Calculated properties

Q: What does r2SCAN give for cubic tantalum metal [Im3̄m] ([211] tensile deformation with full transverse and shear relaxation)?
A: The shortest Ta–Ta bond length at peak stress among bonds present in the unstrained crystal is 2.81 angstrom and the longest Ta–Ta bond length at peak stress (bonds as defined in the unstrained crystal) is 3.71 angstrom.

Q: What does scalar-relativistic ωB97M-V give for a single gas-phase pair of neutral Mo and Te atoms (lowest-energy state found, zero impact parameter, as a function of c.m. collision energy) (remark: not checked against measurements)?
A: The internuclear separation at closest approach for E = 1000 eV is 0.707 angstrom and the internuclear separation at closest approach for E = 3000 eV is 0.507 angstrom.

Q: What does r2SCAN+rVV10//rev-vdW-DF2 give for the surface reaction AlHI_ads → AlI_ads + H_ads on NiAl(110), Al/Ni termination (remark: this method puts whole depositions too far uphill)?
A: The surface reaction energy ΔE, each adsorbate in its own cell is -0.21 eV.

Q: What does rev-vdW-DF2//r2SCAN+rVV10 give for tricarbonyl(trimethylenemethane)ruthenium adsorbed on a full inhibitor layer of pyridine (bound by pyridine + H* → C5H6N*; 1.4 per nm²), less one molecule per cell, on amorphous TiO2 with 4.1 OH per nm² (1.46 nm² cell) (remark: not checked against measurements; one patch of a glass that a learned potential made)?
A: The E_ads of the molecule (negative = bound) is -0.56 eV.

Task: estimate the r2SCAN + transition-state theory with a kT/h prefactor result for oxygen atom at a regular site near the amorphous Al₂O₃/amorphous In₃GaZn₂O₈ interface (2.3 Å into the amorphous In3GaZn2O8 from interface 1, total charge +1, reaction: O-H → H on another O, sought towards the channel's middle) (remark: one path at one site in one model; not checked against measurements).
Answer: log10 of the ZPE-corrected reverse rate constant in s⁻¹ at 125 °C 1.0 and log10 of the ZPE-corrected reverse rate constant in s⁻¹ at 400 °C 6.1

Q: What does ωB97M-V//r2SCAN+rVV10 give for TiCp2Cl2 adsorbed on α-cristobalite SiO2(101) with 4.9 single silanols per nm² (undissociated, 0.61 molecules/nm²) (remark: the same calculation in r2SCAN+rVV10 missed its lab check)?
A: The adsorption energy (negative if bound) is -1.02 eV.

Q: What does r2SCAN+rVV10 give for zincblende GaN containing substitutional Mg (2.08 at.%, cation basis) and O (2.08 at.%, anion basis) (fully relaxed, single Ga₄₇MgN₄₇O SQS) (remark: not checked against measurements)?
A: The energy referenced to the wurtzite polymorph is 15.4 meV per formula unit.

Task: estimate the r2SCAN + spin-orbit coupling result for weberite-type Ag₂Te₂O₇ (r2SCAN-relaxed structure, a < c < b) (remark: its Fermi surface is small, so slight doping could change this greatly; it has a gap, or nearly one, in some functional, so may be no metal).
Answer: average carrier speed at the Fermi level 1.77 ×10⁵ m/s

Task: estimate the r2SCAN result for the (404̄1) twin interface in TaN (WC type) (remark: not checked against measurements; a lower structure may exist).
Answer: interfacial work of separation 3.59 J m-2

Task: estimate the HSE06 ΔSCF on r2SCAN geometries result for a Ga atom (with a share of the trapped electrons; neighbours O at 1.82, 1.91 and 2.03 Å; nearest metal Zn at 2.49 Å; 2.35 Å from the defect) at an O vacancy (charge 0; the missing O was bonded to 2 Ga and 1 Zn; nearest metals Ga at 2.1 Å, Ga at 2.4 Å, Zn at 2.6 Å, In at 3.6 Å and In at 3.6 Å) in low-density amorphous structure of InGaZnO₄ at 4.75 grams per cubic centimetre (remark: not checked against measurements; a learned potential made the glass).
Answer: Ga 2p core-level binding energy shift relative to the Ga average in the defect-free film -0.07 eV

Q: What does PBE0-D3(BJ)//ωB97X-D3(BJ) give for gaseous TaH (name: tantalum monohydride) (remark: the singlet is spin-contaminated, so the true gap is probably about twice this; a ground state's spin is unsure)?
A: The electronic energy difference (singlet minus triplet) is 0.19 eV.

Task: estimate the r2SCAN+rVV10 result for a gain peak (mostly the antisymmetric C-H stretch of CH3 bonded to O; the higher in wavenumber of 2 such) in the infrared difference spectrum (after less before, reacting groups only, field normal to the surface, 20 cm-1 line width) of the step N-H* + Hf(MeCp)2Me(OMe) → N-Hf(MeCp)2(OMe)* + CH4 on β-Si₃N₄(0001) with 6.0 NH₂/nm² and 6.0 NH/nm² (simulation cell of 1.5 nm²) (remark: not checked against measurements; the product may have lower forms).
Answer: height-matched single-line IR intensity gained per simulation cell 25 km/mol